Calculated properties

We ran r²SCAN on orthorhombic K$_{2}$PtTe$_{2}$ (Immm, #71) and found that its formation energy from the elements is -0.96 eV per atom.
When orthorhombic Y$_{3}$Ni$_{4}$P$_{4}$ (Immm, #71) is calculated with r²SCAN, the formation energy from the elements is -1.12 eV per atom.
When rhombohedral Pd$_{3}$HgPbSe$_{2}$ (R$\bar{3}$m, #166) is calculated with r²SCAN, the formation energy from the elements is -0.39 eV per atom.
When orthorhombic La$_{3}$In$_{5}$ (Cmcm, #63) is calculated with r2SCAN+rVV10, the formation energy from the elements is -0.69 eV per atom.
When BiSbTeSe2 (R3m) is calculated with rev-vdW-DF2, the formation energy from the elements is -0.28 eV per atom.
When Zr4CuO2 (Cmcm) is calculated with r²SCAN, the formation energy from the elements is -1.70 eV per atom.
When orthorhombic Y$_{3}$CuO (Cmcm, #63) is calculated with r²SCAN, the formation energy from the elements is -1.35 eV per atom.
When orthorhombic dilithium metasilicate (Cmc2$_{1}$, #36) is calculated with r²SCAN, the formation energy from the elements is -2.73 eV per atom. Experimentally, Li2SiO3 (Cmc21) has a formation enthalpy of -1649.5 kJ/mol (orthorhombic, 298.15 K).
When triclinic Pb$_{7}$Ni$_{8}$GeI$_{8}$O$_{48}$ (P1, #1) is calculated with HSE06, the formation energy from the elements is -0.67 eV per atom.
We ran r2SCAN+rVV10 on KGd2CuSe4 (Cmcm) and found that its formation energy from the elements is -1.75 eV per atom.
When orthorhombic MgRhSi (Pnma, #62) is calculated with r²SCAN, the formation energy from the elements is -0.74 eV per atom.
When Ruddlesden-Popper dibarium stannate is calculated with r2SCAN+rVV10, the formation energy from the elements is -2.70 eV per atom.
We ran r²SCAN on monoclinic Nd$_{3}$GdAl$_{4}$O$_{12}$ (Pm, #6) and found that its formation energy from the elements is -3.59 eV per atom.
We ran r²SCAN on orthorhombic Ca$_{4}$PtGa$_{3}$ (Amm2, #38) and found that its formation energy from the elements is -0.65 eV per atom.
When Zn4Se3S (P-43m) is calculated with HSE06, the formation energy from the elements is -0.89 eV per atom.
When orthorhombic Ca$_{2}$HfO$_{4}$ (Pbam, #55) is calculated with r²SCAN, the formation energy from the elements is -3.53 eV per atom.
When orthorhombic CaTi$_{2}$SnO$_{6}$ (Amm2, #38) is calculated with r²SCAN, the formation energy from the elements is -2.97 eV per atom.
When triclinic Lu$_{16}$Bi$_{15}$AuO$_{48}$ (P1, #1) is calculated with r²SCAN, the formation energy from the elements is -2.47 eV per atom.
We ran optB86b-vdW on trigonal zirconium tungstate (P$\bar{3}$m1, #164) and found that its formation energy from the elements is -2.58 eV per atom.
We ran r²SCAN on HfMn6GaGe5 (P6mm) and found that its formation energy from the elements is -0.25 eV per atom.
We ran r2SCAN+rVV10 on tetragonal MgHgZn$_{2}$Se$_{4}$ (I$\bar{4}$, #82) and found that its formation energy from the elements is -0.82 eV per atom.
We ran r²SCAN on orthorhombic CdAlSbS (Pca2$_{1}$, #29) and found that its formation energy from the elements is -0.57 eV per atom.
When MoSe7F48 (R-3) is calculated with HSE06+D3, the formation energy from the elements is -1.80 eV per atom.
We ran HSE06+D3 on tetragonal LiCd$_{2}$InTe$_{4}$ (I$\bar{4}$2m, #121) and found that its formation energy from the elements is -0.59 eV per atom.